First-principles data

Hf$_{2}$AgCd (P4mm, No. 99), +3% isotropic strain within the (001) plane | PET-OMAD-S (machine-learned potential) | elastic strain energy 8.271 meV per atom | ⟨σ$_{∥}$⟩ (tension positive) 1.915 GPa
La3Si2 (P4/mbm), -0.8% biaxial strain in the (001) plane | SevenNet-l3i5 (machine-learned potential) | elastic strain energy 1.042 meV per atom | ⟨σ$_{∥}$⟩ (tension positive) -0.748 GPa
Co$_{2}$Au$_{2}$In$_{3}$Al$_{3}$ (Pm, No. 6), +1.2% isotropic strain within the (001) plane | DFT (LDA) | elastic strain energy 2.513 meV per atom | ⟨σ$_{∥}$⟩ (tension positive) 2.066 GPa
In2GeGa2Te5 (R3m), -1.5% biaxial strain in the (0001) plane, other dimensions held | PET-OMat-S (machine-learned potential) | elastic strain energy 3.888 meV per atom | ⟨σ$_{∥}$⟩ (tension positive) -1.461 GPa
Ruddlesden-Popper Sr$_{2}$ZrO$_{4}$, under uniaxial strain of +1% in the [110] direction | rigid-ion Morse (force field) | elastic strain energy 0.725 meV per atom | longitudinal stress in uniaxial tension (+) or compression (−) 1.473 GPa
CuPt-ordered Ga$_{2}$PAs (R3m, No. 160), under uniaxial strain of +2% in the [11-20] direction | DFT-PBE | elastic strain energy 2.988 meV per atom | longitudinal stress in uniaxial tension (+) or compression (−) 2.217 GPa
SnMgO$_{2}$ (Imma, No. 74), +1% isotropic strain within the (001) plane | vdW-DF-C09 | elastic strain energy 1.901 meV per atom | ⟨σ$_{∥}$⟩ (tension positive) 1.904 GPa
zinc-blende beryllium oxide, +0.8% isotropic strain within the (111) plane | PET-OMat-S (machine-learned potential) | elastic strain energy 1.524 meV per atom | ⟨σ$_{∥}$⟩ (tension positive) 4.127 GPa